Simulation summary

[WC] Zr2WGe2 (P4/mbm), (100) facet, 6.8 Å thick film (remark: doubtful: it includes the strain energy of another functional's geometry): E_surf = 2.5 J/m^2